We ran OFR2 on BaTiRuO6 (space group P-31m) (at 3 GPa) and found that its density of states within about 0.4 eV of the Fermi level is 0.747 states/eV per atom.
We ran DFT-HSE06 on Nb2Mo5W5 (space group P2/c) (+0.5% biaxial strain in the (001) plane) and found that its density of states within about 0.4 eV of the Fermi level is 0.372 states/eV per atom, its energy relative to the unstrained cell is 1.442 meV/atom and its mean in-plane stress, positive in tension is 2.868 GPa.
When HfZr6In (space group Cmmm, no. 65) (P4/mmm-type ordering) is calculated with DFT-PBEsol (remark: doubtful: it relaxed to a cell whose proportions differ from the given one's by over 8%), the density of states within about 0.4 eV of the Fermi level is 1.197 states/eV per atom.
When Ta4Nb7 (space group P-1, no. 2) (under an applied pressure of 6 GPa) is calculated with SG4, the density of states within about 0.4 eV of the Fermi level is 1.383 states/eV per atom.